Relaxed structures from a DFT study of Al(iPr-amd)Cl adsorbed on Al-terminated NiAl(100)

They can include metastable forms and reference structures, such as a clean host or a free molecule. Learned potentials proposed many of the starting structures, and made any amorphous part.

A slab (Al73C8ClH17N2Ni54), relaxed in rev-vdW-DF2 with the first 72 atoms held:
155
Lattice="12.2214 0 0 0 12.2214 0 0 0 27.5" pbc="T T F"
Al 2.037 0 6
Al 6.111 0 6
Al 10.184 0 6
Al 0 2.037 6
Al 4.074 2.037 6
Al 8.148 2.037 6
Al 2.037 4.074 6
Al 6.111 4.074 6
Al 10.184 4.074 6
Al 0 6.111 6
Al 4.074 6.111 6
Al 8.148 6.111 6
Al 2.037 8.148 6
Al 6.111 8.148 6
Al 10.184 8.148 6
Al 0 10.184 6
Al 4.074 10.184 6
Al 8.148 10.184 6
Ni 0 0 7.44
Ni 4.074 0 7.44
Ni 8.148 0 7.44
Ni 2.037 2.037 7.44
Ni 6.111 2.037 7.44
Ni 10.184 2.037 7.44
Ni 0 4.074 7.44
Ni 4.074 4.074 7.44
Ni 8.148 4.074 7.44
Ni 2.037 6.111 7.44
Ni 6.111 6.111 7.44
Ni 10.184 6.111 7.44
Ni 0 8.148 7.44
Ni 4.074 8.148 7.44
Ni 8.148 8.148 7.44
Ni 2.037 10.184 7.44
Ni 6.111 10.184 7.44
Ni 10.184 10.184 7.44
Al 2.037 0 8.881
Al 6.111 0 8.881
Al 10.184 0 8.881
Al 0 2.037 8.881
Al 4.074 2.037 8.881
Al 8.148 2.037 8.881
Al 2.037 4.074 8.881
Al 6.111 4.074 8.881
Al 10.184 4.074 8.881
Al 0 6.111 8.881
Al 4.074 6.111 8.881
Al 8.148 6.111 8.881
Al 2.037 8.148 8.881
Al 6.111 8.148 8.881
Al 10.184 8.148 8.881
Al 0 10.184 8.881
Al 4.074 10.184 8.881
Al 8.148 10.184 8.881
Ni 0 0 10.321
Ni 4.074 0 10.321
Ni 8.148 0 10.321
Ni 2.037 2.037 10.321
Ni 6.111 2.037 10.321
Ni 10.184 2.037 10.321
Ni 0 4.074 10.321
Ni 4.074 4.074 10.321
Ni 8.148 4.074 10.321
Ni 2.037 6.111 10.321
Ni 6.111 6.111 10.321
Ni 10.184 6.111 10.321
Ni 0 8.148 10.321
Ni 4.074 8.148 10.321
Ni 8.148 8.148 10.321
Ni 2.037 10.184 10.321
Ni 6.111 10.184 10.321
Ni 10.184 10.184 10.321
Al 2.032 4.08 11.749
Al 2.032 8.141 11.749
Al 2.056 0 11.767
Al 6.106 0 11.785
Al 10.19 0 11.787
Al 4.087 2.035 11.776
Al 8.142 2.05 11.784
Al 12.209 2.047 11.768
Al 6.124 4.066 11.776
Al 10.17 4.07 11.784
Al 0.003 6.111 11.759
Al 4.072 6.111 11.76
Al 8.147 6.111 11.806
Al 6.123 8.155 11.776
Al 10.17 8.151 11.784
Al 4.087 10.186 11.776
Al 8.142 10.172 11.784
Al 12.209 10.174 11.768
Ni 0.05 0 13.194
Ni 8.152 0 13.213
Ni 2.034 2.063 13.214
Ni 0.037 4.1 13.216
Ni 4.027 4.098 13.19
Ni 6.098 6.111 13.241
Ni 10.212 6.111 13.211
Ni 0.036 8.122 13.217
Ni 4.026 8.123 13.19
Ni 2.034 10.159 13.214
Ni 4.074 -0.001 13.275
Ni 6.154 2.005 13.301
Ni 10.128 2.038 13.274
Ni 2.03 6.111 13.257
Ni 6.154 10.216 13.3
Ni 10.128 10.183 13.273
Ni 8.144 4.001 13.405
Ni 8.143 8.22 13.405
Al 2.032 0 14.624
Al 10.336 0 14.629
Al 0.005 2.053 14.591
Al 4.055 2.064 14.593
Al 2.043 4.071 14.637
Al 6.039 4.072 14.552
Al 10.241 4.079 14.604
Al 4.062 6.111 14.638
Al 8.167 6.111 14.61
Al 12.217 6.111 14.645
Al 6.038 8.149 14.553
Al 10.241 8.142 14.603
Al 2.043 8.15 14.637
Al 0.005 10.168 14.591
Al 4.055 10.156 14.593
Al 6.062 -0.001 14.692
Al 8.133 1.918 14.786
Al 8.133 10.303 14.785
C 6.874 12.219 16.591
N 7.841 1.24 16.667
N 7.843 10.979 16.666
Al 9.351 0 16.914
H 6.697 3.982 16.974
H 6.705 8.236 16.972
H 9.039 3.755 17.073
H 9.048 8.466 17.072
H 5.54 2.704 17.418
H 5.545 9.508 17.426
H 5.174 0.868 17.595
H 5.175 11.345 17.592
C 6.485 3.177 17.706
C 6.494 9.037 17.707
C 5.831 12.217 17.696
C 7.678 2.22 17.804
C 7.684 9.998 17.803
C 8.941 3.076 17.939
C 8.95 9.146 17.935
H 9.86 2.484 18.029
H 9.867 9.742 18.021
H 7.577 1.63 18.73
H 6.334 3.678 18.675
H 6.35 8.533 18.676
H 7.583 10.588 18.729
H 6.238 12.216 18.721
H 8.863 3.707 18.838
H 8.877 8.517 18.836
Cl 10.067 0.001 18.961

A slab (Al73C8ClH17N2Ni54), relaxed in rev-vdW-DF2 with the first 72 atoms held:
155
Lattice="12.2214 0 0 0 12.2214 0 0 0 27.5" pbc="T T F"
Al 2.037 0 6
Al 6.111 0 6
Al 10.184 0 6
Al 0 2.037 6
Al 4.074 2.037 6
Al 8.148 2.037 6
Al 2.037 4.074 6
Al 6.111 4.074 6
Al 10.184 4.074 6
Al 0 6.111 6
Al 4.074 6.111 6
Al 8.148 6.111 6
Al 2.037 8.148 6
Al 6.111 8.148 6
Al 10.184 8.148 6
Al 0 10.184 6
Al 4.074 10.184 6
Al 8.148 10.184 6
Ni 0 0 7.44
Ni 4.074 0 7.44
Ni 8.148 0 7.44
Ni 2.037 2.037 7.44
Ni 6.111 2.037 7.44
Ni 10.184 2.037 7.44
Ni 0 4.074 7.44
Ni 4.074 4.074 7.44
Ni 8.148 4.074 7.44
Ni 2.037 6.111 7.44
Ni 6.111 6.111 7.44
Ni 10.184 6.111 7.44
Ni 0 8.148 7.44
Ni 4.074 8.148 7.44
Ni 8.148 8.148 7.44
Ni 2.037 10.184 7.44
Ni 6.111 10.184 7.44
Ni 10.184 10.184 7.44
Al 2.037 0 8.881
Al 6.111 0 8.881
Al 10.184 0 8.881
Al 0 2.037 8.881
Al 4.074 2.037 8.881
Al 8.148 2.037 8.881
Al 2.037 4.074 8.881
Al 6.111 4.074 8.881
Al 10.184 4.074 8.881
Al 0 6.111 8.881
Al 4.074 6.111 8.881
Al 8.148 6.111 8.881
Al 2.037 8.148 8.881
Al 6.111 8.148 8.881
Al 10.184 8.148 8.881
Al 0 10.184 8.881
Al 4.074 10.184 8.881
Al 8.148 10.184 8.881
Ni 0 0 10.321
Ni 4.074 0 10.321
Ni 8.148 0 10.321
Ni 2.037 2.037 10.321
Ni 6.111 2.037 10.321
Ni 10.184 2.037 10.321
Ni 0 4.074 10.321
Ni 4.074 4.074 10.321
Ni 8.148 4.074 10.321
Ni 2.037 6.111 10.321
Ni 6.111 6.111 10.321
Ni 10.184 6.111 10.321
Ni 0 8.148 10.321
Ni 4.074 8.148 10.321
Ni 8.148 8.148 10.321
Ni 2.037 10.184 10.321
Ni 6.111 10.184 10.321
Ni 10.184 10.184 10.321
Al 2.044 0.006 11.749
Al 2.036 4.067 11.748
Al 6.129 -0.001 11.788
Al 0.008 2.035 11.754
Al 4.077 2.035 11.763
Al 8.15 2.038 11.806
Al 6.125 4.074 11.783
Al 10.165 4.084 11.79
Al 4.081 6.101 11.77
Al 8.152 6.097 11.781
Al 12.207 6.113 11.775
Al 2.018 8.144 11.77
Al 6.101 8.149 11.785
Al 10.189 8.148 11.781
Al 4.088 10.192 11.769
Al 8.151 10.203 11.783
Al 12.21 10.181 11.776
Al 10.173 12.216 11.778
Ni 0.052 0.029 13.196
Ni 4.046 0.016 13.21
Ni 6.106 2.036 13.238
Ni 10.214 2.046 13.21
Ni 0.028 4.049 13.174
Ni 4.023 4.048 13.202
Ni 2.029 6.082 13.234
Ni 4.027 8.147 13.204
Ni 8.135 8.156 13.195
Ni 2.046 10.208 13.211
Ni 2.044 2.033 13.267
Ni 6.169 6.109 13.264
Ni 10.138 6.125 13.291
Ni 0 8.134 13.287
Ni 6.166 10.19 13.279
Ni 10.137 10.169 13.29
Ni 8.152 4.153 13.419
Ni 8.151 12.155 13.417
Al 6.055 0.003 14.616
Al 10.26 0.01 14.563
Al 0.004 2.046 14.637
Al 4.08 2.035 14.64
Al 8.168 2.043 14.614
Al 2.022 4.07 14.629
Al 6.032 4.077 14.583
Al 10.252 4.066 14.633
Al 4.07 6.091 14.59
Al 12.218 6.063 14.601
Al 2.039 8.149 14.626
Al 5.978 8.144 14.623
Al 10.206 8.151 14.635
Al 0.015 10.214 14.578
Al 4.072 10.197 14.599
Al 2.041 12.213 14.635
Al 8.168 6.248 14.787
Al 8.168 10.073 14.799
C 9.446 8.161 16.549
H 7.375 4.504 16.714
N 8.507 6.924 16.707
N 8.468 9.372 16.673
Al 6.964 8.099 16.91
H 11.383 8.909 17.147
H 7.283 11.87 17.137
H 9.677 12.017 17.061
H 9.711 5.283 17.316
H 11.128 7.206 17.481
C 10.631 8.188 17.504
C 7.64 4.859 17.724
C 8.822 5.829 17.697
H 10.769 10.742 17.653
C 9.811 11.239 17.835
C 8.604 10.298 17.856
H 6.417 10.569 18.006
C 7.343 11.158 17.979
H 6.752 5.329 18.174
H 7.899 3.966 18.312
H 10.396 8.435 18.549
Cl 5.995 8.033 18.841
H 8.668 9.666 18.761
H 9.879 11.767 18.8
H 7.386 11.75 18.905
C 9.102 6.257 19.153
H 10.146 6.524 19.333
H 8.457 7.093 19.457
H 8.865 5.412 19.817
